Computed values

the reaction hfac* → CF2C(O)CHC(CF3)O* + F* on Al/Cu-terminated η2-CuAl(001) (axes b < c < a) (hfac: hexafluoroacetylacetonate) was studied in RPBE//rev-vdW-DF2, where its activation barrier from the adsorbed reactant equals 0.06 eV.
Within optB88-vdW//rev-vdW-DF2, the reaction Cu(P(CH3)3)(Cp)* → Cu(Cp)* + P(CH3)3* on Al-terminated θ-CuAl2(001) precovered with 21.9 Cu per nm² (1.83 nm² cell) (remark: the same calculation in rev-vdW-DF2 missed its lab check on clean surfaces' barriers; an adsorbate's ring lies on the surface, and has nearly left its metal; it may split as it lands; the layer has a lower arrangement that the search missed; the layer is metastable) is found to have an activation barrier from the adsorbed reactant of 0.20 eV.
Within rev-vdW-DF2, the reaction Zn(C2H5)2* → Zn(C2H5)* + C2H5* on Ir(111) precovered with 1.9 hfac per nm² (1.61 nm² cell, hfac: hexafluoroacetylacetonate) (remark: this method missed its lab check on clean surfaces' barriers; further bonds break past the saddle) is found to have an activation barrier from the adsorbed reactant of 0.00 eV and an energy of the transition state relative to the gas-phase reactant of -1.80 eV.
HI* dissociation into H* and I* on N(CH<sub>3</sub>)<sub>2</sub>-covered Mo(110) (N(CH<sub>3</sub>)<sub>2</sub> coverage 4.5 nm⁻²) (1.12 nm² cell) was studied in optB88-vdW//rev-vdW-DF2 (remark: the same calculation in rev-vdW-DF2 missed its lab check on clean surfaces' barriers; the layer rearranges into a higher form than its reference, and a lower one may exist; the saddle is mainly another motion than the bond's breaking), where its activation barrier from the adsorbed reactant equals 0.27 eV and its reverse activation barrier from the separately adsorbed products equals 2.61 eV.
the splitting of surface-bound CH<sub>3</sub>CH<sub>2</sub>I into surface-bound CH<sub>3</sub>CHI and one hydrogen adatom on rhodium (111) precovered with methylcyclopentadienyl at an areal density of 1.9 nm⁻² (1.57 nm² cell) was studied in RPBE//rev-vdW-DF2 (remark: only an estimate, as no saddle converged; further bonds break past the saddle; the reactant is unbound in this method, so this means little; the top lies below the separated reactants or products), where its activation barrier from the adsorbed reactant equals 0.73 eV.
the surface reaction WF<sub>6</sub>_ad → WF<sub>5</sub>_ad + F_ad on Si-terminated WSi<sub>2</sub>(112) (tetragonal phase) in the presence of 6.4 coadsorbed Cl per nm² (1.24 nm² cell) was studied in rev-vdW-DF2 (remark: this method missed its lab check on clean surfaces' barriers; the surface itself rearranges; the layer has a lower arrangement that the search missed; may include a further rebuilding of the surface), where its activation barrier from the adsorbed reactant equals 0.59 eV.
Within RPBE//rev-vdW-DF2, the elementary step *CH<sub>3</sub>CHCH → *CH<sub>2</sub>CHCH + *H on the Ni/Si-terminated (010) facet of NiSi in the cell setting with b < a < c is found to have an activation barrier from the adsorbed reactant of 1.02 eV.
the reaction Ni(tmeda)(C2H5)Cl* → Ni(tmeda)(C2H4)Cl* + H* on Al-terminated Ni2Al3(10-11) (tmeda: tetramethylethylenediamine) was studied in optB88-vdW//rev-vdW-DF2 (remark: the same calculation in rev-vdW-DF2 missed its lab check; a bond is so stretched that an adsorbate may be little more than its pieces; a pose with a barely broken bond is lower; further bonds break past the saddle), where its activation barrier from the adsorbed reactant equals 1.55 eV.
Within r²SCAN+rVV10//rev-vdW-DF2, the reaction H2* → 2 H* on Al/Rh-terminated RhAl(110) precovered with 15.8 Al per nm² (1.01 nm² cell) (remark: the same calculation in rev-vdW-DF2 missed its lab check on clean surfaces' barriers; the surface itself rearranges) is found to have an activation barrier from the adsorbed reactant of 0.94 eV, a reverse activation barrier from the separately adsorbed products of 0.92 eV and an energy of the transition state relative to the gas-phase reactant of 0.91 eV.
Within optB88-vdW//rev-vdW-DF2, AlCl3* scission to AlCl2* + Cl* on Al-terminated RuAl (100) precovered by 5.6 Cl nm⁻² (1.07 nm² of surface per periodic cell) (remark: the same calculation in rev-vdW-DF2 missed its lab check on clean surfaces' barriers; the saddle has no imaginary mode on a rigid slab; the search may have missed a lower arrangement of the layer) is found to have an activation barrier from the adsorbed reactant of 0.55 eV.
the reaction ZrHCpCl2* → ZrCpCl2* + H* on Al-terminated D023-ZrAl3(110) was studied in r²SCAN+rVV10//rev-vdW-DF2 (remark: the same calculation in rev-vdW-DF2 missed its lab check), where its activation barrier from the adsorbed reactant equals 0.48 eV.
Within rev-vdW-DF2, the reaction Ru(CH2CHCHCH2)(PhEt)* → Ru(PhEt)* + CH2CHCHCH2* on Ru(0001) precovered with 0.6 PhEt per nm² (1.59 nm² cell, PhEt: ethylbenzene) (remark: this method missed its lab check on clean surfaces' barriers; a bond is so stretched that an adsorbate may be little more than its pieces; the barrier may be far too high, as the path may not begin at the reactant's lowest pose; DFT didn't follow the whole path) is found to have an activation barrier from the adsorbed reactant of 0.82 eV.
TaI dissociation (TaI* → Ta* + I*) on TaSi<sub>2</sub>(10-12), Si terminated, at an Si precoverage of 15.7 per nm² (1.53 nm² cell) was studied in RPBE//rev-vdW-DF2 (remark: the surface itself rearranges; the layer rearranges into a lower form than its reference; counts from the reactant's rearranged layer; the top may be too high, as its layer is in a higher form than the reactant's; the layer is metastable), where its activation barrier from the adsorbed reactant equals 0.83 eV.
the reaction SiH3N(CH3)2* → N(CH3)2* + SiH3* on Ni-terminated δ-Ni2Si(100) (axes b < a < c) precovered with 2.9 PF3 per nm² (1.05 nm² cell) was studied in optB88-vdW//rev-vdW-DF2 (remark: the same calculation in rev-vdW-DF2 missed its lab check on clean surfaces' barriers; the layer rearranges into a higher form than its reference, and a lower one may exist; an adsorbed state may be short-lived; it may split as it lands), where its activation barrier from the adsorbed reactant equals 0.79 eV.
Within optB88-vdW//rev-vdW-DF2, the reaction Mo(CO)* → Mo* + CO* on Mo/Si-terminated tetragonal MoSi2(110) (remark: the same calculation in rev-vdW-DF2 missed its lab check) is found to have an activation barrier from the adsorbed reactant of 0.07 eV.
Within RPBE//rev-vdW-DF2, SiH<sub>3</sub>Cl* dissociating into SiH<sub>2</sub>Cl* and H* on Ru/Si-terminated RuSi (CsCl type) (110) precovered with 6.2 CO per square nanometre (0.97 nm² cell) (remark: it may split as it lands; the reactant is unbound in this method, so this means little) is found to have an activation barrier from the adsorbed reactant of 0.67 eV.